| Crystal | Symmetry | System | Theory | Remark | Result |
|---|---|---|---|---|---|
| ZrTaIr2 | P4/mmm | Au substituting for Ir, 1 in 16 | HSE06 hybrid DFT | doubtful: this method may have relaxed the cell to another structure than the given one | substitution energy 1.38 eV |
| orthorhombic BaNiF4 | Cmc2_1 | (010)-oriented surface, 7.2 Å thin film | PET-OMat-S (machine-learned potential) | - | surface energy 0.29 J/m2 |
| In5Ga3As8 | Pm | neutral Ga-on-In antisite (site 2 of 5), 32-atom cell | r²SCAN0+SOC | - | computed widest gap near the Fermi level 1.206 eV; computed gap between filled and empty levels 1.206 eV |
| rhombohedral Cu2TeCl6 | R-3 | - | rev-vdW-DF2 | - | computed smallest direct gap 1.486 eV |